First-principles data

Formula & Symmetry & Case & Functional & Remark & Result \\
\hline
vacuum-separated Hf₀.₅Zr₀.₅O₂ (101) slab containing 6 cation planes and constructed from the tetragonal structure (space group P42/nmc) & - & indexed on a 3.6 × 3.6 × 5.2 Å cell, Hf and Zr in alternate planes, with 2 H2O taken up on each face, doped with 1 Ge for Hf per 45 Å² cell, dopants in the outermost cation layer at the face with the higher vacuum level before doping & r²SCAN on r²SCAN+rVV10 geometries & not checked against measurements; sensitive to the arrangement of H & dopant-induced change in the vacuum energy difference across the slab (surface with higher E_vac before doping minus the opposite surface) -0.16 eV \\
five-coordinate site of GaF₃(011̄2) & - & reaction Ga* + 3 F* + 3 Hdmae(g) → Ga vacancy + Ga(dmae)3(g) + 3 HF(g) (dmae = 2-dimethylaminoethoxide) at a top Ga atom (originally bonded to 5 F), 2.01 nm² cell & rev-vdW-DF2//r²SCAN+rVV10 & r2SCAN+rVV10 missed its lab check on which materials etch & ΔE_rxn per atom removed (overall reaction) 3.12 eV \\
diamond cubic Si & Fd-3m & Sb on Si's site next to Te on Si's site, charge 0, spin 1/2, about C3v symmetry, nucleus: Si with 3 Si at 2.33 to 2.34 Å and 1 Te at 2.57 Å, with the most spin, mean of 3 alike & r²SCAN on HSE06 geometries & the cell is far too small for this state & net unpaired spin inside the atomic Voronoi polyhedron 0.092 electrons \\
diamond(100)-(2×1), with one H on each dimer atom & - & etch step (*C)2(*CH)CH + HF(g) → (*C)(*CH)CHF + *CH (HF breaking the C-C back bond), 1.01 nm² cell & transition-state theory on RPBE//r²SCAN+rVV10 & r2SCAN+rVV10 missed its lab check on barriers & log₁₀[r(1 Torr, 25 °C)/s⁻¹] for reaction from the gas phase (r per free site) -75.4; log₁₀[r(1 Torr, 250 °C)/s⁻¹] for reaction from the gas phase (r per free site) -41.8; log₁₀[r(1 Torr, 600 °C)/s⁻¹] for reaction from the gas phase (r per free site) -24.0 \\
a bilayer of SnSSe (S-Sn-Se from the bottom) on GaSe in AbbA CaB stacking & - & sites lettered from the bottom, anions in capitals, strained to a common lattice & DFT-LDA & not checked against measurements & stacking energy relative to AbbA BcA 13.15 meV per unit cell; van der Waals gap (distance between facing atomic planes) 2.937 Å; potential step (top vacuum minus bottom vacuum) 224.1 mV; ω_shear (rigid layers) 15.8 cm⁻¹; layer-breathing phonon frequency with the layers treated as rigid 26.7 cm⁻¹ \\
[Pd(C₂H₃O₂)₂(H₂O)₂] in aqueous solution & - & square planar, singlet, ligand bound by 2 carboxyl O; ligand, in any protonation state: acetate & ωB97M-V/SMD//B3LYP-D4 with 12 explicit outer waters & - & total outer-water charge (IAO) -0.03 e \\
substitutional Pd at the Pt site 1.0 Å below the Si-terminated PtSi(011) surface & - & axes b < a < c & RPBE on rescaled rev-vdW-DF2 geometries & the same calculation in rev-vdW-DF2 missed its lab check on pure metals & substitution energy of Pd for Pt relative to bulk Pd and bulk Pt 0.30 eV; E_seg (vs. equivalent site 4.0 Å deep, negative when this site is preferred) 0.08 eV \\
c-In₂O₃ & - & selenium on the oxygen site, charge +1, spin 1/2, about C1 symmetry, nucleus: In with 6 O at 2.16 to 2.22 Å, 3.44 Å from the atom with the most spin & HSE & this charge is never the stable one; the isotropic part lacks core polarization & indium-115 isotropic HFC constant -55.0 MHz; anisotropic ¹¹⁵In hyperfine interaction constant b (A∥ = a + 2b) -1.20 MHz \\